Calculations on the neutral silicon vacancy (V_Si) (site 1 of 2) in orthorhombic Ge2Si (#31) (supercell size: 24 atoms) with r2SCAN yield a mean radial displacement of the defect's first coordination shell (positive outward) of -0.200 angstrom and a largest displacement of a host atom of 0.355 angstrom.